Compound & Symmetry & Case & Functional & Minimum optical phonon frequency ω_min at the Γ point (imaginary modes negative) [cm⁻¹] \\
\hline
SrCuOF & P4/nmm, tetragonal & - & BLYP+D3(BJ) & -259.7 \\
Al4SnSe8 & R3m, rhombohedral & - & PET-MAD-S 1.6 (machine-learned potential) & 58.45 \\
C5H8N4O4 & Cc & at 4 GPa & r2SCAN+D3(BJ) & 75.54 \\
BaAl2ZrO6 & P21/c & - & MACE-MPA-0 (machine-learned potential) & -55.05 \\
C14H12N2S4 & P-1, triclinic & P = 8 GPa & rVV10 & 77.81 \\
Lu8AsP3Sb4 & I4/mmm & - & PET-OMat-S (machine-learned potential) & 36.21 \\
Sc2PdNi3Al2 & P3m1, trigonal & - & PET-OMat-S (machine-learned potential) & 98.23 \\
L12 TiPd3 & Pm-3m, cubic & +2.4% (111) biaxial strain & HSE06 hybrid DFT & 90.35 \\